rev-vdW-DF2 run on MoP(PF3)3 adsorbed on the Mo/N-terminated (001) surface of β-Mo2N (remark: some starts fell apart, so it may be short-lived) finished: shortest Mo-N distance (adsorbate Mo, surface N) = 2.07 Å, shortest bond from adsorbate Mo to surface Mo = 2.89 Å, shortest P-Mo distance (adsorbate P, surface Mo) = 2.50 Å, longest Mo-P bond length in the adsorbate = 2.65 Å, longest F-P bond length in the adsorbate = 1.63 Å